First-principles data

Ca3NiCu [P2_1/m]
functional: DFT-r2SCAN
electronic density of states at the Fermi level N(E_F): 0.59 per eV per atom

Eu2RhPdGa4 [Amm2]
functional: DFT-r2SCAN
electronic density of states at the Fermi level N(E_F): 0.76 per eV per atom

Sr2CaRh4Sn3 [P-4m2]
functional: DFT-r2SCAN
electronic density of states at the Fermi level N(E_F): 0.46 per eV per atom

BaCu6Te6S [P2]
functional: DFT-r2SCAN
electronic density of states at the Fermi level N(E_F): 0.032 per eV per atom

Mg16AgZn12 [Cm]
functional: DFT-r2SCAN
electronic density of states at the Fermi level N(E_F): 0.32 per eV per atom

Ti3PdN [Pm-3m]
functional: DFT-r2SCAN
electronic density of states at the Fermi level N(E_F): 0.43 per eV per atom

Dy2InGe2 [P4/mbm]
functional: DFT-r2SCAN
electronic density of states at the Fermi level N(E_F): 0.44 per eV per atom

Sr3Ag2Si4 [C2/m]
functional: DFT-r2SCAN
electronic density of states at the Fermi level N(E_F): 0.41 per eV per atom

Sr3Cu6Ga5 [Immm]
functional: DFT-r2SCAN
electronic density of states at the Fermi level N(E_F): 0.40 per eV per atom

Sc4C2Bi [R-3m]
functional: DFT-r2SCAN
electronic density of states at the Fermi level N(E_F): 0.30 per eV per atom

YAlSn [Cmcm]
functional: DFT-r2SCAN
electronic density of states at the Fermi level N(E_F): 0.32 per eV per atom

Ba2Pt4Sn3Bi [P-4m2]
functional: DFT-r2SCAN
electronic density of states at the Fermi level N(E_F): 0.53 per eV per atom